According to PBEsol on HSE06 geometries, Pd on Hf's site in monoclinic HfO2 (P21/c) (charge -1, spin 1/2, about C1 symmetry, nucleus: Pd with 6 O at 1.97 to 2.24 Å, part of the defect and with the most spin) has a site spin magnetisation (Voronoi-cell integration) of 0.581 electrons.